When a Ga atom (bonded to 4 O; 3.83 Å from the defect) at an O vacancy holding one H (charge -1; as H on metal; the missing O was bonded to 1 In, 1 Ga and 1 Zn; nearest metals Ga at 1.8 Å, Zn at 2.1 Å, In at 2.3 Å, Zn at 2.9 Å and Zn at 3.2 Å) in reduced-density amorphous InGaZnO$_4$ (ρ = 5.24 g cm⁻³) is calculated with r²SCAN (remark: such values missed their lab check; a learned potential made the glass; it may ionize in a larger cell; metals trap two of the electrons, and in HSE06 such forms are almost never as stable as charge +1), the C_Q(⁷¹Ga) is 11.1 MHz and the quadrupole asymmetry parameter η is 0.28.